DFT results

According to r2SCAN on HSE06 geometries, the hafnium–vacancy complex (Hf(Al)–Vac(N)) in wurtzite aluminum nitride in P63mc, no. 186 (charge +1, spin 1/2, about Cs symmetry, nucleus: Al with 4 N at 1.87 to 1.90 Å, 5.34 Å from the atom with the most spin, mean of 2 alike) (remark: rough, as it's sensitive to the k-mesh; the isotropic part lacks core polarization) has an isotropic ²⁷Al HFCC of 13.4 MHz and a ²⁷Al dipolar hyperfine coupling b (A∥ = a_iso + 2b) of 1.67 MHz. According to r2SCAN on HSE06 geometries, the hafnium–oxygen complex (Hf(Al)–O(i)) in sapphire (alumina) (charge 0, spin 1/2, about C1 symmetry, nucleus: Al with 6 O at 1.83 to 2.03 Å, 1.91 Å from the atom with the most spin) (remark: this charge is never the stable one; the isotropic part lacks core polarization) has an isotropic ²⁷Al HFCC of -12.1 MHz and a ²⁷Al dipolar hyperfine coupling b (A∥ = a_iso + 2b) of 0.77 MHz.